## Ba3Cd2Rh6Zn (C2/m)
DFT-PBEsol results
remark: doubtful: it relaxed to a cell whose proportions differ from the given one's by over 8%
density of states within about 0.4 eV of the Fermi energy: 0.760 states/eV per atom
isotropic shear modulus μ (Hill approximation): 29.07 GPa
Hill-averaged Young's modulus: 77.21 GPa
ω_max(Γ) of the simulation cell: 228.7 1/cm
ΔE_mix vs. R-3m BaRh2Zn and R-3m BaRh2Cd: 5.634 meV atom⁻¹
ν_VRH: 0.328

## Zr3AgZn2 (P4/mmm)
TM results
remark: doubtful: the cells may differ in a second way, such as a distortion that only some of them made, so their differences needn't come from the stated change
density of states within about 0.4 eV of the Fermi energy: 0.897 states/eV per atom

## CdCu4O6Sr (Pmm2), (001) in-plane biaxial strain of +3.6%
rMS-RPBEl results
density of states within about 0.4 eV of the Fermi energy: 0.307 states/eV per atom

## Cd2CuO6Zn3 (R3)
DFT (LDA) results
density of states within about 0.4 eV of the Fermi energy: 0.353 states/eV per atom
spin polarization P close to the Fermi level: -54.29 %
maximum site-projected spin moment: 0.562 μ_B

## CoSi (Pnma)
PBEsol+SOC results
density of states within about 0.4 eV of the Fermi energy: 0.541 states/eV per atom

## CoHf2 (I4/mcm)
r²SCAN+SOC results
density of states within about 0.4 eV of the Fermi energy: 0.926 states/eV per atom

## Li2MnScSe4 (P2/m)
DFT-PBEsol results
density of states within about 0.4 eV of the Fermi energy: 0.237 states/eV per atom
spin polarization P close to the Fermi level: 75.90 %
maximum site-projected spin moment: 3.753 μ_B

## Hf2NZn (C2/m)
DFT-PBEsol results
density of states within about 0.4 eV of the Fermi energy: 0.416 states/eV per atom

## Al4CaPb2Pt2Sr (Amm2)
DFT (LDA) results
density of states within about 0.4 eV of the Fermi energy: 0.334 states/eV per atom

## Ag10AuPt (Fmmm), (100) in-plane biaxial strain of +3%
r²SCAN+SOC results
density of states within about 0.4 eV of the Fermi energy: 0.280 states/eV per atom

## In7N3As3Sb (Imm2), -2.4% uniaxial strain along [001]
DFT-r2SCAN results
density of states within about 0.4 eV of the Fermi energy: 0.112 states/eV per atom
strain energy E_s: 1.763 meV atom⁻¹
applied uniaxial stress (σ > 0 for tension): -0.914 GPa

## In3SbSeS (Cmcm)
AM05 results
density of states within about 0.4 eV of the Fermi energy: 0.326 states/eV per atom

## FeNiZr4 (I422)
LAK results
density of states within about 0.4 eV of the Fermi energy: 0.980 states/eV per atom

## Mg2CdTi3Ru3Ir3 (Imm2)
SCAN+rVV10 results
density of states within about 0.4 eV of the Fermi energy: 0.699 states/eV per atom

## Cr3Fe3Ir2N2 (Fmmm)
DFT-r2SCAN results
remark: doubtful: the run may have ended in a false, metastable or unconverged electronic or spin state
density of states within about 0.4 eV of the Fermi energy: 0.819 states/eV per atom
spin polarization P close to the Fermi level: 8.92 %
ω_max(Γ) of the simulation cell: 622.7 1/cm
maximum site-projected spin moment: 3.006 μ_B

## TiIrSi (Pnma)
DFT-r2SCAN results
density of states within about 0.4 eV of the Fermi energy: 0.609 states/eV per atom
isotropic shear modulus μ (Hill approximation): 112.3 GPa
Hill-averaged Young's modulus: 289.1 GPa
ν_VRH: 0.287
longitudinal wave velocity of the polycrystalline aggregate: 6.064 km s⁻¹
transverse elastic wave velocity in the polycrystal: 3.312 km s⁻¹

## Ca4NbP6Ta (C2)
DFT-PBEsol results
density of states within about 0.4 eV of the Fermi energy: 0.180 states/eV per atom

## Al2CdPd9 (P-3m1), with the lattice vectors of Pd9CdIn2
WC results
density of states within about 0.4 eV of the Fermi energy: 0.872 states/eV per atom

## PdSi (palladium monosilicide) (P4/nmm)
DFT-PBEsol results
density of states within about 0.4 eV of the Fermi energy: 0.262 states/eV per atom
direction-averaged Drude plasma frequency: 5.413 eV
free-carrier plasma energy in the ab plane: 5.137 eV
free-carrier plasma energy in the c direction: 5.926 eV
orientationally averaged ρλ figure of merit: 14.50 10⁻¹⁶ Ω m²
product of resistivity and electron mean free path in the ab plane: 16.83 10⁻¹⁶ Ω m²

## InPd9Sn2 (P-3m1)
revTPSS results
density of states within about 0.4 eV of the Fermi energy: 0.628 states/eV per atom

## IrPt10Rh (I4/mmm), under 3 GPa pressure
r²SCAN+SOC results
density of states within about 0.4 eV of the Fermi energy: 1.334 states/eV per atom

## LaLiMgPd2 (F222)
SOGGA results
density of states within about 0.4 eV of the Fermi energy: 0.447 states/eV per atom
ω_max(Γ) of the simulation cell: 403.8 1/cm
ΔE_mix vs. I4/mmm Mg2LaPd2 and I4/mmm Li2LaPd2: -19.75 meV atom⁻¹

## InNSc2Zr (P4/mmm)
DFT-HSE06 results
density of states within about 0.4 eV of the Fermi energy: 0.428 states/eV per atom
ω_max(Γ) of the simulation cell: 513.9 1/cm

## AlB4Sc (Pmmm)
OFR2 results
density of states within about 0.4 eV of the Fermi energy: 0.207 states/eV per atom
ΔE_mix vs. P6/mmm ScB2 and P6/mmm AlB2: -10.75 meV atom⁻¹